Simulation summary

When rhombohedral InGa₄Sb₅ (space group R3m, No. 160) is calculated with r2SCAN (remark: without LO-TO splitting), the ω_max(Γ) is 221 1/cm. We ran N12 on trigonal Ca₂MgO₃ (space group P-3m1, No. 164) (remark: without LO-TO splitting) and found that its ω_max(Γ) is 566 1/cm. When tetragonal LiBaSF (space group P4/nmm, No. 129) is calculated with PET-MAD-S 1.6 (machine-learned potential) (remark: without LO-TO splitting), the ω_max(Γ) is 444 1/cm. We ran HSE06 on orthorhombic Cu₂PtAl₃ (space group Cmmm, No. 65) (remark: without LO-TO splitting) and found that its ω_max(Γ) is 343 1/cm. When rhombohedral GeSbSe₃ (space group R-3, No. 148) (-0.5% uniaxial strain along [1-100]) is calculated with rVV10 (remark: without LO-TO splitting), the ω_max(Γ) is 294 1/cm. When monoclinic YHOSe (space group P2₁/m, No. 11) (-4.5% biaxial strain in the (001) plane) is calculated with HSE06 (remark: without LO-TO splitting), the ω_max(Γ) is 3713 1/cm. When Nb2GaC MAX phase (space group P63/mmc) is calculated with r2SCAN (remark: without LO-TO splitting), the ω_max(Γ) is 632 1/cm. When rhombohedral SrRuPb₂O₆ (space group R-3, No. 148) is calculated with SevenNet-l3i5 (machine-learned potential) (remark: without LO-TO splitting), the ω_max(Γ) is 607 1/cm. We ran PBEsol+D3(BJ) on tetragonal SrAl₂S₄ (space group I422, No. 97) (-0.8% biaxial strain in the (110) plane) (remark: without LO-TO splitting) and found that its ω_max(Γ) is 529 1/cm. When hexagonal Mo₂Ir (space group P-6m2, No. 187) is calculated with PET-OMat-S (machine-learned potential) (remark: without LO-TO splitting), the ω_max(Γ) is 240 1/cm. We ran SG4 on cubic Au₃In (space group Pm-3m, No. 221) (remark: without LO-TO splitting) and found that its ω_max(Γ) is 142 1/cm. We ran PBEsol on Ga5N4Sb (space group Imm2) (remark: without LO-TO splitting) and found that its ω_max(Γ) is 648 1/cm. We ran PET-MAD-S 1.6+D3(BJ) (machine-learned potential) on monoclinic KLiSnS₂ (space group C2/m, No. 12) (at 1 GPa) (remark: without LO-TO splitting) and found that its ω_max(Γ) is 478 1/cm. When trigonal CaNi₂AgZn₂ (space group P-3m1, No. 164) (on the lattice of CaAu2AgZn2) is calculated with HSE06 (remark: without LO-TO splitting), the ω_max(Γ) is 185 1/cm. We ran PBEsol on rhombohedral Cs₃Li₃P₂ (space group R-3m, No. 166) (remark: without LO-TO splitting) and found that its ω_max(Γ) is 522 1/cm. We ran HSE06 on trigonal SrCa₂F₆ (space group P-31m, No. 162) (remark: without LO-TO splitting) and found that its ω_max(Γ) is 385 1/cm. We ran HSE06 on orthorhombic SnSiO₄ (space group Pmmm, No. 47) (remark: without LO-TO splitting) and found that its ω_max(Γ) is 943 1/cm. When A15 V3Si (space group Pm-3n) (-2% uniaxial strain along [110]) is calculated with PBEsol (remark: without LO-TO splitting), the ω_max(Γ) is 370 1/cm. When trigonal Mg₃Cd₃Se₂Te₄ (space group P3m1, No. 156) (-0.5% biaxial strain in the (0001) plane) is calculated with PBEsol (remark: without LO-TO splitting), the ω_max(Γ) is 300 1/cm. When monoclinic CdTa₂O₆ (space group C2/m, No. 12) is calculated with r2SCAN (remark: without LO-TO splitting), the ω_max(Γ) is 854 1/cm. When tetragonal Pb₃SnSeTe₃ (space group P4/mmm, No. 123) (+2% biaxial strain in the (001) plane) is calculated with r2SCAN (remark: without LO-TO splitting), the ω_max(Γ) is 122 1/cm. We ran PBEsol on orthorhombic V₅Fe (space group Cmmm, No. 65) (remark: without LO-TO splitting) and found that its ω_max(Γ) is 321 1/cm. We ran PET-MAD-S 1.6+D3(BJ) (machine-learned potential) on monoclinic KHS (space group P2₁/m, No. 11) (remark: without LO-TO splitting) and found that its ω_max(Γ) is 2621 1/cm. When orthorhombic AlSn₃Cu₂ (space group Fmm2, No. 42) (-2.4% uniaxial strain along [010]) is calculated with PBEsol (remark: without LO-TO splitting), the ω_max(Γ) is 198 1/cm. We ran PET-OMAD-S (machine-learned potential) on triclinic BeAg₂GeTe₃Se (space group P1, No. 1) (+1.5% biaxial strain in the (001) plane) (remark: without LO-TO splitting) and found that its ω_max(Γ) is 464 1/cm. We ran PBEsol on rhombohedral CdSnAsSb (space group R3m, No. 160) (+4.5% uniaxial strain along [0001], other dimensions held) (remark: without LO-TO splitting) and found that its ω_max(Γ) is 209 1/cm. When orthorhombic Cs₄Mg₂Cd₂As₃P (space group Fmm2, No. 42) is calculated with r2SCAN (remark: without LO-TO splitting), the ω_max(Γ) is 269 1/cm. When rhombohedral Cd₃HgS₂Se₂ (space group R3m, No. 160) is calculated with Stillinger-Weber (force field) (remark: without LO-TO splitting), the ω_max(Γ) is 357 1/cm. When rhombohedral Ga₃AlAs₃Sb (space group R3m, No. 160) is calculated with PET-OMat-S (machine-learned potential) (remark: without LO-TO splitting), the ω_max(Γ) is 325 1/cm. We ran EAM (force field) on hexagonal TiMg₂ (space group P6/mmm, No. 191) (remark: without LO-TO splitting) and found that its ω_max(Γ) is 337 1/cm. We ran HSE06 on Ti6CSb (space group R-3) (remark: without LO-TO splitting) and found that its ω_max(Γ) is 689 1/cm. When tetragonal ZrWIr₆ (space group P4/mmm, No. 123) is calculated with PET-OMat-S (machine-learned potential) (remark: without LO-TO splitting), the ω_max(Γ) is 216 1/cm.